First-principles data

C14H12O8Zn2 (I4_1/a) was studied in r2SCAN+rVV10, where its bulk modulus B equals 27.8 GPa. Within r2SCAN+rVV10, CsAsCl6 (C2/c) is found to have a mean atomic volume of 27.4 Å^3/atom. Within r²SCAN, Zn3Ga6Sn (Cmc21) is found to have a 3d orbital population per Zn atom (occupied states) of 9.9, an occupied Zn 3d band centre relative to EF of -7.82 eV, a 4s orbital population per Ga atom (occupied states) of 1.3, an occupied Ga 4s band centre relative to EF of -6.00 eV, a 4p orbital population per Ga atom (occupied states) of 2.2 and an occupied Ga 4p band centre relative to EF of -3.88 eV. Within r2SCAN+U, Be2MnCl6 (C2/c) is found to have a calculated energy band gap of 5.05 eV. MgInSn6 (P4/mmm) was studied in r²SCAN, where its magnitude of the In quadrupole coupling constant equals 121 MHz and its frequency of the uppermost In NQR line equals 20.2 MHz. TlAg2CrCl8 (P2/m) was studied in r2SCAN+U+rVV10, where its size of the spin moment per chromium atom with spin-orbit interaction included equals 2.75 μB. Within r²SCAN, WAlP (I4mm) is found to have a C11 of 422 GPa, a C12 of 103 GPa, a C13 of 100 GPa, a C33 of 266 GPa, a C44 of 168 GPa and a C66 of 190 GPa. Rb3NdAc2S6 (C2/m) was studied in r2SCAN+rVV10 (remark: 4f levels left out), where its calculated lowest direct bandgap equals 3.07 eV.